Calculated properties

Q: What does HISS give for a (100) slab of tetragonal CsCdAs in P4/nmm, no. 129 (13.8 Å film)?
A: The calculated E_g is 1.06 eV.

Task: estimate the PBEsol result for a (010) slab of monoclinic HfVO4 in P2/c, no. 13 (10.2 Å film).
Answer: density of electronic states g(E) within roughly 0.2 eV on either side of the Fermi level 0.473 states/eV per atom, degree of spin polarisation around E_F 99.91 % and highest spin magnetic moment among all atomic sites 0.917 Bohr magnetons

Q: What does PET-MAD-S 1.6 (machine-learned potential) give for Zr3Ti2N5 in Immm (remark: without LO-TO splitting)?
A: The highest phonon wavenumber at q = 0 (without LO–TO splitting) is 536 cm^-1.

Task: estimate the HSE06 result for the (100) surface of BeZn3Se4 in I-42m (5.5 Å film).
Answer: calculated E_g 1.57 eV

Task: estimate the r2SCAN result for trigonal BaAlP2O8 in P-3m1, no. 164.
Answer: density of electronic states g(E) within roughly 0.4 eV on either side of the Fermi level 0.499 states/eV per atom

Q: What does PBEsol give for cubic ScMnRh2 in Fm-3m, no. 225?
A: The density of electronic states g(E) within roughly 0.4 eV on either side of the Fermi level is 0.460 states/eV per atom, the degree of spin polarisation around E_F is 41.87 % and the highest spin magnetic moment among all atomic sites is 3.662 Bohr magnetons.

Task: estimate the PBEsol result for Ce2PtRh5B2 in I4/mmm.
Answer: E_f -0.72 eV/atom

Task: estimate the HSE06 result for a (110) slab of tetragonal ScZr4Cu in P4/mmm, no. 123 (4.5 Å film).
Answer: calculated E_g 0.00 eV